Compound; Space group; System; Functional; Remark; Result; experiment
K2TeI2Br2; Fmmm, orthorhombic; -; HSE06; -; formation energy -1.15 eV per atom; -
La2Sc; -; (110) film, about 10 Å thick, with Ce for the outermost La; PBEsol+SOC; -; net magnetic moment 0.29 μB per atom; -
MgCuSi; P31m; neutral Mg vacancy, 27-atom cell; r2SCAN; -; density of states within about 0.4 eV of the Fermi level 0.391 states/eV per atom; -
γ-H4NBr; -; -; HSE06+BSE; -; "binding energy of the lowest direct exciton 0.573 eV; energy of the lowest bright exciton 5.103 eV; refractive index at 589 nm with excitons 1.863"; H4NBr (B2, Pm-3m): refractive index 1.7108 (at 589 nm)
Ti3Sn; Cmcm; (010) surface, 15.6 Å film; MS1; -; density of states within about 0.2 eV of the Fermi level 1.119 states/eV per atom; -
Au3InSb2; I4/mmm; (001) surface, 8.6 Å film; PBEsol; -; density of states within about 0.2 eV of the Fermi level 0.380 states/eV per atom; -
(110)-oriented Mg4La5Al surface; P4/mmm, tetragonal; 8.2 Å thick; r2SCAN; -; surface energy 0.82 J/m²; -
(001)-oriented Ta5Ru6Ni surface; Immm, orthorhombic; 6.4 Å thick; SevenNet-l3i5 (machine-learned potential); -; surface energy 2.02 J/m²; -
Zr6N5O; C2/m, monoclinic; -; MACE-MPA-0 (machine-learned potential); -; "shear modulus (Hill average) 109.7 GPa; Young's modulus (Hill average) 284.0 GPa; Poisson's ratio (Hill average) 0.294; longitudinal speed of sound in a polycrystal 7.285 km/s; transverse speed of sound in a polycrystal 3.933 km/s; elastic Debye temperature 565.3 K"; -
Ru2CoAl3; P4/mmm; (101) surface, 11.1 Å film; HSE06; -; calculated band gap 0.00 eV; -
Cu3AsS4; I-42m, tetragonal; Bi dopant on an As site (Bi_As), sublattice concentration 1/4; r2SCAN+rVV10; -; density of states within about 0.4 eV of the Fermi level 0.331 states/eV per atom; -
(110)-oriented Mn4Co3Ni surface; P4/mmm, tetragonal; 8.0 Å thick; r2SCAN; doubtful; spin polarisation near the Fermi level 14.39 %; -
(11-20)-oriented MgBeZnTe3 surface; P3m1, trigonal; 10.6 Å thick; r2SCAN; -; calculated band gap 2.39 eV; -
rhombohedral Al4C3; -; Br dopant on a C site (Br_C) (5-fold site), sublattice concentration 1/27; OFR2; doubtful: it includes the strain energy of another functional's geometry; substitution energy 5.19 eV; -
(010)-oriented Ti5MoC6 surface; C2/m, monoclinic; 13.7 Å thick; MS-B86bl; doubtful: it includes the strain energy of another functional's geometry; surface energy 3.47 J/m²; -
(100)-oriented Ti5Te surface; Cmmm, orthorhombic; 8.1 Å thick; MVS; -; density of states within about 0.2 eV of the Fermi level 1.209 states/eV per atom; -
Rb2SeF4Br2; I4/mmm, tetragonal; neutral Br-site vacancy (V_Br), 36 atoms per supercell; HSE06; -; "calculated gap between filled and empty levels 1.919 eV; net spin moment of the cell 1 μB; largest spin moment on one atom 0.285 μB"; -
(110)-oriented Ta2AuAl surface; P4/mmm, tetragonal; 6.0 Å thick; BEEF-vdW; -; surface energy 2.22 J/m²; -
(110)-oriented Mg4ScRh5 surface; P4/mmm, tetragonal; 4.4 Å thick; HSE06; doubtful: it includes the strain energy of another functional's geometry; surface energy 1.67 J/m²; -
VWPd; P4/nmm, tetragonal; -; r2SCAN; doubtful: the cell and its end members may not have kept one structure; energy of mixing from V2Pd and W2Pd in the P4/nmm structure 52.31 meV/atom; -
(10-10)-oriented Y3Pt2AgIn3 surface; P-62m, hexagonal; 20.0 Å thick; LDA; doubtful: it includes the strain energy of another functional's geometry; surface energy 1.63 J/m²; -
2H-NbSe2; -; Pd dopant on a Nb site (Pd_Nb), sublattice concentration 1/8; optB88-vdW; doubtful: the cells may differ in a second way, such as a distortion that only some of them made, so their differences needn't come from the stated change; density of states within about 0.4 eV of the Fermi level 0.507 states/eV per atom; -
(100)-oriented Nb3Al2 surface; P4/mbm, tetragonal; 13.9 Å thick; AM05; -; density of states within about 0.2 eV of the Fermi level 0.683 states/eV per atom; -
CSn3; Pmmn, orthorhombic; -; r2SCAN; -; formation energy 0.62 eV per atom; -
MgIn2HfO6; R3, rhombohedral; neutral antisite Mg on the In sublattice (Mg_In) (site 1 of 2), 40 atoms per supercell; optB86b-vdW; -; "net spin moment of the cell 0.999 μB; largest spin moment on one atom 0.090 μB"; -
RhCo2NiAl4; R-3m, rhombohedral; -; OFR2; doubtful: it includes the strain energy of another functional's geometry; formation energy -0.71 eV per atom; -
YNi3Zn2; Cmmm; Ti substituting for Y, 1 in 6; HSE06; -; substitution energy 1.61 eV; -
Ti5Ir6Zn; Immm; -; HSE12s; -; density of states within about 0.4 eV of the Fermi level 0.423 states/eV per atom; -
Li2TlI3; P-4m2, tetragonal; neutral Tl-site vacancy (V_Tl), 48-atom cell, μ_i = μ_i(pure element); SevenNet-0 (machine-learned potential); -; formation energy 0.77 eV; -
Sc5SnTe5; C2/m; (010) surface, 8.7 Å film; PBEsol; -; surface energy 0.49 J/m²; -
Nb2Rh5Pt5; C2/m, monoclinic; -; PET-MAD-S 1.6 (machine-learned potential); -; "shear modulus (Hill average) 110.0 GPa; Young's modulus (Hill average) 285.4 GPa; Poisson's ratio (Hill average) 0.297; longitudinal speed of sound in a polycrystal 4.955 km/s; transverse speed of sound in a polycrystal 2.662 km/s; elastic Debye temperature 359.4 K"; -
Zn2ZrTi3O10; Cm, monoclinic; -; PBEsol; -; hole mass (harmonic mean over directions) 2.901 m_e; -